## Mg2TaN3 (space group C2/m), interstitial Ta
r2SCAN with HSE06 band edges results
remark: further charges may be stable
charge-state transition level (5+/4+) referenced to the VBM: 2.08 eV
charge-state transition level (5+/4+) under the CBM: 0.06 eV
charge-state transition level (4+/3+) referenced to the VBM: 2.10 eV
charge-state transition level (4+/3+) under the CBM: 0.04 eV
charge-state transition level (3+/2+) referenced to the VBM: 2.11 eV
charge-state transition level (3+/2+) under the CBM: 0.02 eV